Simulation summary

compound & system & functional & Bader charge of Pb [e] & Hirshfeld moment on Pb [μ_B] & total magnetic moment [μ_B] & shortest Pb–O interatomic distance [Å] \\
\hline
Pb adatom on free-standing O-doped 1H-MoSe₂ monolayer (one upper-face Se replaced by O) & where it lands from above & r2SCAN+rVV10 & 0.54 & 1.03 & 2 & 2.34 \\